DFT results

SiMe3(OH) adsorbed on Si(100)-(2×1), with one Cl on each dimer atom, adsorbed without dissociation, 0.85/nm²; r2SCAN+rVV10; closest nonbonded contact between adsorbate H and surface Cl 2.76 angstrom